Computed values

An indium-for-zinc substitution in scandium silver zinc fluoride (ScAg<sub>2</sub>ZnF<sub>7</sub>) [Imm2, #44] (1 of 4 replaced) was studied in LDA (remark: doubtful: it includes the strain energy of another functional's geometry), where its substitution energy equals -0.10 eV.

A zinc-for-indium substitution in monoclinic InTaO<sub>4</sub> (1 of 4 replaced) was studied in vdW-DF (remark: doubtful: it includes the strain energy of another functional's geometry), where its substitution energy equals 2.01 eV.

A zinc-for-gallium substitution in La-Pd-Ga compound LaPd<sub>4</sub>Ga [Cmmm, #65] (1 of 6 replaced) was studied in HSE, where its substitution energy equals 0.55 eV.

Within r2SCAN+D3(BJ)-ATM, a zinc-for-indium substitution in strontium indium phosphide (SrIn<sub>2</sub>P<sub>2</sub>) [R-3m, #166] (1 of 14 replaced) (remark: doubtful) is found to have a substitution energy of 0.55 eV.

An aluminum-for-mercury substitution (site 2 of 2) in Hg<sub>2</sub>GeTe<sub>4</sub> [I-4, #82] (1 of 10 replaced) was studied in GGA-PBEsol (remark: doubtful), where its substitution energy equals -0.52 eV.

A silver-for-niobium substitution in fergusonite YNbO<sub>4</sub> (1 of 4 replaced) was studied in mBEEF (remark: doubtful: it includes the strain energy of another functional's geometry), where its substitution energy equals 13.20 eV.

A selenium-for-phosphorus substitution in strontium palladium phosphide (SrPd<sub>3</sub>P) [Pm, #6] (1 of 6 replaced) was studied in HSE (remark: doubtful: it includes the strain energy of another functional's geometry), where its substitution energy equals 0.42 eV.

Within r²SCAN, a magnesium-for-cadmium substitution (site 5 of 5) in Cd<sub>5</sub>Zn<sub>2</sub>Se<sub>3</sub>Te<sub>4</sub> [P1, #1] (1 of 10 replaced) is found to have a substitution energy of -1.18 eV.